First-principles data

rhombohedral CHfNNb in R3m, no. 160, neutral Nb on the Hf site, 28-site supercell by LDA → mean outward shift of the defect site's first shell of neighbours -0.007 Å, largest shift of a host atom 0.029 Å
monoclinic ordered In₀.₄Ga₀.₂Al₀.₄As in Cm, no. 8, neutral Ga on the In site (site 2 of 2), 30-site supercell by PBEsol → mean outward shift of the defect site's first shell of neighbours -0.137 Å, largest shift of a host atom 0.155 Å